At the r²SCAN level, InO2Pd (R-3m, No. 166) shows an average volume per atom of 14 Å³ per atom.
According to GGA-PBEsol, Al2Mo2Si4Tc (C222, No. 21) has an average volume per atom of 14 Å³ per atom.
According to r²SCAN, LaSb3Th2 (P-3m1, No. 164) has an average volume per atom of 33 Å³ per atom.
At the r²SCAN level, AgO2Sr (P3112, No. 151) shows an average volume per atom of 17 Å³ per atom.